Calculations on rhombohedral intermetallic Cu6Al in R-3, no. 148 with DFT-r2SCAN yield an optical absorption per unit volume of a small spherical particle in water between 400 and 700 nm of 31 μm²/μm³ and an optical absorption per unit volume of a small spherical particle in water between 700 and 1350 nm of 1.4 μm²/μm³.

With r2SCAN+U, we obtain for Ag2PbNpI8 in P-1 a shortest Ag–I distance of 2.78 Å, a shortest Np–I distance of 2.98 Å and a shortest Pb–I distance of 3.22 Å.

With DFT-r2SCAN, we obtain for orthorhombic yttrium scandium phosphide YSc3P4 in Cmmm, no. 65 a bulk modulus K of 98 GPa.

Calculations on orthorhombic manganese palladium silicide Mn2Pd8Si in Immm, no. 71 with DFT-r2SCAN yield a N_3d(EF) of Mn in states/(eV·Mn atom) of 0.16, a N_4d(EF) of Pd in states/(eV·Pd atom) of 0.19 and a N_3p(EF) of Si in states/(eV·Si atom) of 0.35.